At the HSE06 on r²SCAN geometries level, an O atom (bonded to 1 Ga and 2 Zn; 2.80 Å from the defect) at interstitial H (charge -1; as H on metal; nearest metals Zn at 1.7 Å, Zn at 1.8 Å, Zn at 2.6 Å, Zn at 3.3 Å and Zn at 3.3 Å) in a-Ga-Zn-O (cation ratio Ga:Zn = 1:5) (remark: such values missed their lab check; a learned potential made the glass; usually not the lowest form at this charge) shows a ¹⁷O quadrupole coupling C_Q (eQV_zz/h) of 4.43 MHz.